Calculated properties

Ca3Ni7Zn2 in C2/m, Cu substituting for Zn, 1 in 6; hybrid DFT (HSE06); substitution energy: 0.52 eV
RuO2 in P42/mnm, Zr substituting for Ru, 1 in 8; SOGGA; substitution energy: -5.83 eV
bixbyite In2O3, Be replacing In (site 2 of 2), substitution level 1/16; DFT-PBEsol; substitution energy: 1.43 eV
1T-SiTe2 in P-3m1, Cu replacing Si, substitution level 1/9; PET-OMat-S (machine-learned potential) (remark: doubtful: it includes the strain energy of another functional's geometry); substitution energy: 0.15 eV
tetragonal Al1 Pt5 Si1 in P4/mmm, Ga replacing Al, substitution level 1/4; PET-MAD-S 1.6 (machine-learned potential); substitution energy: 1.11 eV
hexagonal GeSb4Te7 in P-3m1, Pd replacing Ge, substitution level 1/4; rev-vdW-DF2; substitution energy: 0.47 eV
TiW7 in P-4m2, Nb substituting for Ti, 1 in 4; hybrid DFT (HSE06); substitution energy: 0.02 eV
orthorhombic Au1 Ga5 Ti6 in Immm, Sc replacing Ti (next to 2 Au, 6 Ga and 4 Ti), substitution level 1/18; DFT (r2SCAN); substitution energy: 0.02 eV
sillimanite (Al2SiO5), Cr replacing Al (6-fold site), substitution level 1/8; DFT (r2SCAN); substitution energy: 2.38 eV
trigonal Cu2 Ge1 Se3 in P31m, Si replacing Ge, substitution level 1/6; PET-MAD-S 1.6 (machine-learned potential); substitution energy: -0.28 eV
monoclinic Al1 Hf5 Sn2 in C2/c, Ti replacing Hf (15-fold site), substitution level 1/20; DFT-PBEsol; substitution energy: 0.22 eV
SrHfO3 in Cmcm, Ba substituting for Sr (8-fold site), 1 in 8; r2SCAN+SOC; substitution energy: 0.12 eV
stannite Cu2HgGeS4 in I-42m, Se substituting for Cu, 1 in 8; PET-OMat-S (machine-learned potential); substitution energy: 2.17 eV
rhombohedral Ga3 In1 N4 in R3m, Zn replacing In, substitution level 1/4; DFT (r2SCAN); substitution energy: 0.63 eV
monoclinic Al1 As4 Ga2 In1 in Pm, Hg replacing Ga (site 2 of 2), substitution level 1/8; PET-MAD-S 1.6 (machine-learned potential); substitution energy: 1.38 eV
monoclinic Sc2 Se3 in C2/m, Cl replacing Se (site 1 of 2), substitution level 1/18; hybrid DFT (HSE06) (remark: doubtful: it includes the strain energy of another functional's geometry); substitution energy: 0.08 eV
Ba2CaTaO6 in C2/m, K substituting for Ca, 1 in 4; r2SCAN+SOC (remark: doubtful: it includes the strain energy of another functional's geometry); substitution energy: 6.47 eV
orthorhombic Mg1 S4 Ta2 in Imm2, Sb replacing S (4-fold site), substitution level 1/20; DFT (r2SCAN); substitution energy: 3.22 eV
rhombohedral In1 Mg3 Rh3 in R-3m, Ir replacing Rh, substitution level 1/12; TM (remark: doubtful: it includes the strain energy of another functional's geometry); substitution energy: 0.48 eV
trigonal Ge1 Se3 Sn1 in P-31m, Bi replacing Sn, substitution level 1/6; MS-B86bl (remark: doubtful: it includes the strain energy of another functional's geometry); substitution energy: -0.32 eV
B11 TiAu, Mg replacing Ti, substitution level 1/16; r2SCAN+SOC (remark: doubtful: it includes the strain energy of another functional's geometry); substitution energy: 0.85 eV
Au12Ge in Im-3, Cu substituting for Au, 1 in 24; DFT (r2SCAN); substitution energy: -0.01 eV
In4P2AsSb in Cm, C substituting for As (site 2 of 2), 1 in 6; DFT (LDA) (remark: doubtful: it includes the strain energy of another functional's geometry); substitution energy: 3.00 eV
tetragonal FeSi2, As replacing Si, substitution level 1/16; MACE-MPA-0 (machine-learned potential); substitution energy: 1.07 eV
SnSb2Te4 in R-3m, Cr substituting for Sb, 1 in 8; OFR2 (remark: doubtful: it includes the strain energy of another functional's geometry); substitution energy: -0.06 eV
Sc2Pd8Te in P4/mmm, Ta substituting for Sc, 1 in 6; MS-B86bl (remark: doubtful: it includes the strain energy of another functional's geometry); substitution energy: 1.46 eV
post-titanite CaGe2O5, Mn replacing Ca, substitution level 1/4; DFT-PBEsol; substitution energy: 4.72 eV
Tl3PO4 in P63, Sn substituting for P, 1 in 4; SevenNet-l3i5 (machine-learned potential); substitution energy: 5.08 eV
tetragonal In5 Ti2 in P4/mbm, Hf replacing Ti, substitution level 1/8; PET-MAD-S 1.6 (machine-learned potential); substitution energy: 0.01 eV
orthorhombic Fr1 H1 Po1 in Amm2, S replacing Po, substitution level 1/12; DFT-PBEsol; substitution energy: 0.09 eV
Hf2SSe3, Te substituting for Se (site 1 of 3) in a sheet, 1 in 18; hybrid DFT (HSE06); substitution energy: 0.82 eV
tetragonal Bi2 Ga2 Sn1 in I4/mmm, Pb replacing Sn, substitution level 1/5; MACE-MPA-0 (machine-learned potential); substitution energy: -0.23 eV